Calculated properties

Be7CuS16TlZn7 [R3m] | DFT-r2SCAN | density ρ: 3.84 g/cm³ | formation energy with respect to competing phases: 75 meV atom⁻¹ | atomization energy per atom: 3.75 eV per atom
Al4F24InK4Na4Tl3 [P-42m] | r2SCAN+rVV10 | density ρ: 4.73 g/cm³ | formation energy with respect to competing phases: 9 meV atom⁻¹ | atomization energy per atom: 4.60 eV per atom